crystal  system  functional  remark  quadrupole coupling C_Q of ¹⁷O [MHz]  field-gradient asymmetry η
amorphous InGaZnO4 (cooled at 3 K/ps)  O atom (bonded to 2 In and 1 Zn; 3.20 Å from the defect) at an O vacancy (charge 0; the missing O was bonded to 1 In and 2 Ga; nearest metals Ga at 1.7 Å, In at 1.9 Å, Ga at 2.4 Å, In at 3.3 Å and Ga at 3.4 Å)  DFT-r2SCAN  such values missed their lab check; a learned potential made the glass  4.76  0.63